Fe7Si4O16 (space group P21/c) | r2SCAN+U | G 61 GPa | E 160 GPa
MgAg2In (space group Fm-3m) | r²SCAN | G 27 GPa | E 73 GPa
MgZrGa₂ (space group P4/mmm) | r²SCAN | G 65 GPa | E 158 GPa
Co2Ga2Ge (space group P-3m1) | r2SCAN+rVV10 | G 84 GPa | E 216 GPa
PdBi (space group P6₃/mmc) | r2SCAN+rVV10 | G 27 GPa | E 74 GPa
Ti₁₀CoSnSb₄ (space group I422) | r²SCAN | G 68 GPa | E 173 GPa
MoMn₃B₄ (space group Pm) | r²SCAN | G 183 GPa | E 438 GPa
Sc₄SnS₂ (space group I4₁/amd) | r2SCAN+rVV10 | G 44 GPa | E 112 GPa